Cu2BeGeSe4 in I-42m; HSE06+D3; computed band gap Eg 0.9 eV
ordered NiSn0.25Ge0.75 in No. 11; DFT-r2SCAN; magnetic moment per atom 0.0 μB/atom
Ga2P4SiZn in No. 121; r2SCAN+rVV10; formation energy per atom -0.5 eV per atom
Al16C20FNb8 in No. 160, spin-restricted; DFT-r2SCAN; V/N 11 Å3/atom
VIn7Ga8Sb16 in I-42m; r2SCAN+rVV10; largest atom-resolved magnetic moment 2.08 μ_B; volume magnetization μ0M 0.00 T; energetic preference for ferromagnetism over the lowest-lying alternative ordering -7 meV per magnetic atom
ordered CuGa0.5Al0.5Te2 in No. 82, neutral vacant Al site; r2SCAN+rVV10; change in total cell magnetization due to one vacancy 0.00 μ_B
γ-CuTi-type AgZr; derived from r2SCAN, and from the RPA on the lowest face (on RPBE's orbitals, with r2SCAN's relaxation); Gb/γs with b the interatomic spacing and γs from the RPA 9.1
BeGeP2 in No. 122, (111)-oriented surface; DFT-r2SCAN (remark: may be polar); surface formation energy 1.3 J m-2
Al20Cr2Zr in No. 227; DFT-r2SCAN; magnetic moment per atom 0.1 μB/atom
Bi4Ti in No. 124; r2SCAN+rVV10; magnetic moment per atom 0.0 μB/atom
Sb2SnTe4 in No. 166; r2SCAN+rVV10; formation energy per atom -0.2 eV per atom; vs observed: formation enthalpy = -140.4 kJ/mol (298 K, EMF)
Na2Mg(CO3)2 in R-3; DFT-HSE06; computed band gap Eg 6.6 eV
Ho2O8PV in No. 119; DD-r2SCANH (remark: 4f levels left out); computed band gap Eg 6.0 eV
O10U2Y3 in No. 12; DFT-HSE06; computed band gap Eg 1.6 eV
Ca2Ni7P4 in Pmn21, (010) surface, no spin; DFT-r2SCAN; surface formation energy 1.4 J m-2
Hg3Zr5 in No. 123, (104)-oriented surface, slab: large; RPBE; RPBE ΔE_ads(*H) -1.01 eV
Cu2HgSe2SnTe2 in No. 5; r2SCAN+rVV10; Wulff shape elongation 1.02; flatness of the crystal's equilibrium form 1.114; area-weighted mean surface energy from the Wulff construction 0.47 J m-2; energy of formation of a 5 nm nanocrystal -0.135 eV per atom; Wadell sphericity of the Wulff polyhedron 0.95
half-Heusler BiCoZr; r2SCANh; computed smallest valence-to-conduction band separation at the same k-point 2.46 eV; computed Eg^SOC 1.51 eV; crystal density 10.21 g/cm³; formation energy with respect to competing phases -34 meV per atom
LaMg5Zn2 in Immm, (100) surface; DFT-r2SCAN; surface formation energy 0.9 J m-2
CuIn3Sb2Te2 in P-4m2; HSE06 with spin-orbit coupling where it matters, averaged at 300 K, over all directions; HSE06 mean hole effective mass mh* 0.41 m_0
ordered Mg7Ga0.5Al0.5 in No. 187; DFT-r2SCAN; crystal density 2.11 g/cm³; formation energy with respect to competing phases 29 meV per atom; cohesive energy of the solid 1.90 eV per atom; density of states at the Fermi energy 0.37 per eV per atom
Ac4Ir2NCl in R-3m, no spin; r2SCAN+D4; V/N 27 Å3/atom
Al3FeSc4 in No. 123; DFT-r2SCAN; shear modulus 37 GPa; modulus of elasticity 97 GPa
Se7Sn5 in No. 12, (201)-oriented surface; DFT-PBEsol; surface formation energy 0.2 J m-2
Mg3Pd3Zn2 in No. 160, (10-10)-oriented surface; DFT-r2SCAN; surface formation energy 1.1 J m-2
ordered Sc0.25Ga0.75N in No. 8; the study of doping limits (r2SCAN, against HSE06's band edges); n-type doping limit below the CBM -0.91 eV; p-type doping limit above the VBM 0.84 eV; larger of the n-type and p-type doping limits 0.84 eV
O6Pb4Ti in No. 9, K on the Pb site; r2SCAN, against HSE06's band edges; defect donor level below the conduction band edge 2.41 eV; acceptor level above the VBM 0.90 eV; depth of the defect's deepest level from the nearer band edge 0.90 eV; peak emission energy Eem of the defect 1.65 eV; classical barrier for nonradiative carrier capture 0.82 eV
Ge2Pt in No. 58; r2SCAN+rVV10; crystal density 10.77 g/cm³; formation energy with respect to competing phases 10 meV per atom; cohesive energy of the solid 5.08 eV per atom; density of states at the Fermi energy 0.33 per eV per atom
YCu2P2 in P-3m1, (10-11) surface; DFT-r2SCAN; E_vac − EF 4.4 eV
tetragonal Heusler FeRh2Sn, (100)-oriented surface; DFT-r2SCAN; surface formation energy 1.8 J m-2
AlGeTi in No. 63, (151)-oriented surface; DFT-r2SCAN; surface formation energy 1.5 J m-2
Ag9Ga2Sr in No. 141; DFT-r2SCAN; V/N 19 Å3/atom